DFT results

Within HISS, a slab cut parallel to the (10-10) plane of YNb2B6 (about 14 Å thick ({11-20} on the underlying hexagonal axes)) is found to have a density of states within about 0.2 eV of the Fermi energy of 0.154 states/eV per atom. A slab cut parallel to the (100) plane of ZrMo4 (about 7 Å thick ({210} on the underlying cubic axes)) was studied in optPBE-vdW, where its density of states within about 0.2 eV of the Fermi energy equals 0.929 states/eV per atom. Within HISS, the (010) surface plane of orthorhombic Ir5RhAl6 (space group Cmmm, orthorhombic) (19.0 Å film) is found to have a density of states within about 0.2 eV of the Fermi energy of 0.167 states/eV per atom. The (110) surface plane of tetragonal ScTiPd2 (space group P4/mmm, tetragonal) (4.5 Å film) was studied in DFT (PBEsol) (remark: doubtful), where its density of states within about 0.2 eV of the Fermi energy equals 1.135 states/eV per atom. The (001) surface plane of orthorhombic W2Cr (space group Cmcm, orthorhombic) (10.9 Å film) was studied in MS-PBEl, where its density of states within about 0.2 eV of the Fermi energy equals 0.752 states/eV per atom. The (010) surface plane of orthorhombic Sc7Ge2Te2 (space group Imm2, orthorhombic) (6.9 Å film) was studied in DFT (r2SCAN), where its density of states within about 0.2 eV of the Fermi energy equals 1.113 states/eV per atom. Within vdW-DF3-opt2, an atomically thin sheet of orthorhombic WReS4 (space group Pmmn, orthorhombic) (2 layers) is found to have a density of states within about 0.2 eV of the Fermi energy of 0.454 states/eV per atom. Within DFT (PBEsol), the (001) surface of V2W5 (space group C2/m) (20.6 Å film) is found to have a density of states within about 0.2 eV of the Fermi energy of 0.601 states/eV per atom. Within HISS, a (001) film of BaIrAs2 (about 11 Å thick (on the ordered crystal's own axes), with Ru for the outermost Ir) is found to have a density of states within about 0.2 eV of the Fermi energy of 0.288 states/eV per atom. Within DFT (r2SCAN), beta-TcCl3 is found to have a density of states within about 0.2 eV of the Fermi energy of 0.820 states/eV per atom. The (100) surface of Mn2Fe3Ni2 (space group C2/m) (4.9 Å film) was studied in DFT (r2SCAN) (remark: not the ground state), where its density of states within about 0.2 eV of the Fermi energy equals 1.031 states/eV per atom, its spin polarization P close to the Fermi level equals -52.10 % and its largest single-site spin moment (m_max) equals 3.283 μ_B. The (100) surface of MgTiNi (space group P4/nmm) (7.5 Å film) was studied in DFT (PBEsol), where its density of states within about 0.2 eV of the Fermi energy equals 0.940 states/eV per atom. Within HSEsol, the (010) surface plane of orthorhombic MnFe3Co (space group Imm2, orthorhombic) (5.2 Å film) is found to have a density of states within about 0.2 eV of the Fermi energy of 0.309 states/eV per atom and a spin polarization P close to the Fermi level of -11.99 %. The (11-20) surface plane of rhombohedral CoCu6Al (space group R-3m, rhombohedral) (8.0 Å film) was studied in HISS, where its density of states within about 0.2 eV of the Fermi energy equals 0.245 states/eV per atom, its spin polarization P close to the Fermi level equals -2.53 % and its largest single-site spin moment (m_max) equals 1.950 μ_B. Within DFT (LDA), the (10-11) surface of Sc3Zr2N4 (space group R-3m) (8.3 Å film) is found to have a density of states within about 0.2 eV of the Fermi energy of 0.625 states/eV per atom. Within DFT (PBEsol), the (100) surface plane of orthorhombic TaSn2 (space group Fddd, orthorhombic) (7.0 Å film) is found to have a density of states within about 0.2 eV of the Fermi energy of 0.759 states/eV per atom. The (110) surface plane of cubic TiTaMoIr (space group F-43m, cubic) (4.4 Å film) was studied in BEEF-vdW, where its density of states within about 0.2 eV of the Fermi energy equals 0.876 states/eV per atom. The (100) surface plane of tetragonal Zr2InAl (space group I-4m2, tetragonal) (8.3 Å film) was studied in DFT (r2SCAN), where its density of states within about 0.2 eV of the Fermi energy equals 0.752 states/eV per atom. The (100) surface of SrCaAg (space group I4mm) (7.6 Å film) was studied in DFT (r2SCAN) (remark: doubtful: the cells may differ in a second way, such as a distortion that only some of them made, so their differences needn't come from the stated change), where its density of states within about 0.2 eV of the Fermi energy equals 0.777 states/eV per atom. Within DFT (PBEsol), the (110) surface plane of tetragonal Y3Au2Zn (space group P4/mmm, tetragonal) (10.1 Å film) is found to have a density of states within about 0.2 eV of the Fermi energy of 0.763 states/eV per atom. Within DFT (PBEsol), the (110) surface plane of tetragonal Sr4Mg5La (space group P4/mmm, tetragonal) (11.5 Å film) is found to have a density of states within about 0.2 eV of the Fermi energy of 1.115 states/eV per atom. rhombohedral V2IrC (space group R3m, rhombohedral) was studied in r2SCAN+D3(BJ)-ATM+SOC, where its density of states within about 0.2 eV of the Fermi energy equals 0.496 states/eV per atom and its ⟨vF⟩ equals 3.152 10⁵ m/s. The (11-20) surface plane of rhombohedral Zr2Ti2C3N (space group R-3m, rhombohedral) (7.9 Å film) was studied in vdW-DF3-opt1, where its density of states within about 0.2 eV of the Fermi energy equals 0.305 states/eV per atom. Within optB86b-vdW, Ta5Ru (space group C2/m) is found to have a density of states within about 0.2 eV of the Fermi energy of 0.701 states/eV per atom.